Simulation summary

| compound | case | theory | mean Z* of Al normal to the c axis [e] | mean transverse (Born) effective charge Z*T of Al for displacement and polarization along c [e] | mean Z* of In normal to the c axis [e] | mean transverse (Born) effective charge Z*T of In for displacement and polarization along c [e] | mean Z* of N normal to the c axis [e] | mean transverse (Born) effective charge Z*T of N for displacement and polarization along c [e] |
|---|---|---|---|---|---|---|---|---|
| wurtzite AlN with In on 33.3% of the cation sites | (0001) film at -2% biaxial strain, one quasi-random Al32In16N48 cell | r2SCAN+rVV10 | 2.57 | 2.70 | 2.69 | 2.85 | -2.61 | -2.75 |